Simulation summary

Formula, Symmetry, Functional, Formation energy from the elements [eV atom⁻¹]
monoclinic Eu(OH)Cl·2H2O, P21, r2SCAN+rVV10, -1.53
tetragonal K2BaSnTe4, I-42m, r2SCAN, -1.16
triclinic SiC2F5, P1, r2SCAN+rVV10, -2.39
HoTe3, Cmcm, vdW-DF3-opt2, -0.93